crystal & system & theory & remark & result \\
\hline
polar Pca2₁ phase of Hf$_{0.5}$Zr$_{0.5}$O$_2$ with 3.12 cat.% Ba and 3.12 cat.% W & cell and ions relaxed to zero stress, single Hf$_{15}$Zr$_{15}$BaWO$_{64}$ SQS cell, single-domain state, 1 along the long axis, 3 along P measured from the fluorite phase & r2SCAN+rVV10 & not checked against measurements & stiffness tensor element c$_{11}$ 320 GPa; stiffness tensor element c$_{22}$ 375 GPa; stiffness tensor element c$_{33}$ 349 GPa; stiffness tensor element c$_{23}$ 127 GPa; stiffness tensor element c$_{13}$ 91 GPa; stiffness tensor element c$_{12}$ 129 GPa \\
GaN:P (wurtzite, 8.33% of anion sites substituted) & σ = 0, Ga$_{48}$P$_4$N$_{44}$ supercell, monodomain & r2SCAN & not checked against measurements & stiffness tensor element c$_{11}$ 330 GPa; stiffness tensor element c$_{12}$ 121 GPa; stiffness tensor element c$_{13}$ 87 GPa; stiffness tensor element c$_{33}$ 370 GPa; stiffness tensor element c$_{44}$ 90 GPa \\
Al$_{0.67}$Sc$_{0.33}$N:As (wurtzite, 8.33% of anion sites substituted) & zero external stress, random alloy modelled by one Al$_{32}$Sc$_{16}$N$_{44}$As$_4$ SQS, no domain walls & r2SCAN & not checked against measurements & stiffness tensor element c$_{11}$ 284 GPa; stiffness tensor element c$_{12}$ 136 GPa; stiffness tensor element c$_{13}$ 108 GPa; stiffness tensor element c$_{33}$ 250 GPa; stiffness tensor element c$_{44}$ 86 GPa \\
wurtzite ZnO with Na on 16.7% of the cation sites and B on 16.7% of the cation sites & stress-free, one quasi-random Zn32Na8B8O48 cell, single domain & LDA & not checked against measurements & stiffness tensor element c$_{11}$ 147 GPa; stiffness tensor element c$_{12}$ 82 GPa; stiffness tensor element c$_{13}$ 69 GPa; stiffness tensor element c$_{33}$ 144 GPa; stiffness tensor element c$_{44}$ 31 GPa \\